Computed values

Compound & Symmetry & Functional & Result \\
\hline
Pd3Ag2Sb2 & R-3m & r2SCAN & mean Bader basin volume (Pd) 17.0 Å³; mean Bader basin volume (Ag) 18.0 Å³; mean Bader basin volume (Sb) 20.4 Å³ \\
Ag4SF3 & P2/c & r2SCAN & mean Bader basin volume (Ag) 16.9 Å³; mean Bader basin volume (S) 19.0 Å³; mean Bader basin volume (F) 11.8 Å³ \\
Pt₃Rh₃V₂ & Pmmm, #47 & r2SCAN & mean Bader basin volume (V) 9.1 Å³; mean Bader basin volume (Rh) 14.7 Å³; mean Bader basin volume (Pt) 16.9 Å³ \\
CaNi₄O₈ & R3̄m, #166 & r2SCAN+U & mean Bader basin volume (Ca) 13.3 Å³; mean Bader basin volume (Ni) 7.2 Å³; mean Bader basin volume (O) 13.4 Å³ \\
Br₃MoSe & P2/c, #13 & r2SCAN+U+rVV10 & mean Bader basin volume (Mo) 14.0 Å³; mean Bader basin volume (Se) 26.9 Å³; mean Bader basin volume (Br) 32.7 Å³ \\
Al₃Fe₄Nb & P4/mmm, #123 & r2SCAN & mean Bader basin volume (Nb) 13.9 Å³; mean Bader basin volume (Fe) 16.5 Å³; mean Bader basin volume (Al) 7.9 Å³ \\
Li6Ti2O7 & P-1 & r2SCAN & mean Bader basin volume (Li) 3.0 Å³; mean Bader basin volume (Ti) 6.8 Å³; mean Bader basin volume (O) 15.0 Å³ \\
Sc2IBr2 & C2/m & r2SCAN+rVV10 & mean Bader basin volume (Sc) 16.6 Å³; mean Bader basin volume (I) 43.2 Å³; mean Bader basin volume (Br) 36.6 Å³ \\
Mo₃Ti & Immm, #71 & r2SCAN & mean Bader basin volume (Ti) 10.1 Å³; mean Bader basin volume (Mo) 17.5 Å³ \\
C₅H₅AgO₄ & P2₁, #4 & r2SCAN+rVV10 & mean Bader basin volume (Ag) 20.3 Å³; mean Bader basin volume (H) 6.1 Å³; mean Bader basin volume (C) 6.7 Å³; mean Bader basin volume (O) 15.5 Å³ \\
C₂₂H₁₂S₄ & P1̄, #2 & r2SCAN+rVV10 & mean Bader basin volume (C) 10.6 Å³; mean Bader basin volume (H) 6.3 Å³; mean Bader basin volume (S) 23.4 Å³ \\
La2Ni4RhGe3 & P-4m2 & r2SCAN & mean Bader basin volume (La) 20.3 Å³; mean Bader basin volume (Ni) 14.3 Å³; mean Bader basin volume (Rh) 18.6 Å³; mean Bader basin volume (Ge) 17.8 Å³ \\
Ca₂P₃Pd & P2₁/c, #14 & r2SCAN & mean Bader basin volume (Ca) 13.6 Å³; mean Bader basin volume (Pd) 23.0 Å³; mean Bader basin volume (P) 23.6 Å³ \\
K₂O₂₂U₇ & Pbam, #55 & r2SCAN & mean Bader basin volume (K) 21.7 Å³; mean Bader basin volume (U) 14.7 Å³; mean Bader basin volume (O) 15.6 Å³ \\
Ag₂F₇Rb & C2/c, #15 & r2SCAN & mean Bader basin volume (Rb) 26.4 Å³; mean Bader basin volume (Ag) 13.9 Å³; mean Bader basin volume (F) 15.7 Å³ \\
CaCeO₈Pa₂ & I4̄m2, #119 & r2SCAN & mean Bader basin volume (Ca) 11.0 Å³; mean Bader basin volume (Ce) 14.9 Å³; mean Bader basin volume (Pa) 15.0 Å³; mean Bader basin volume (O) 12.6 Å³ \\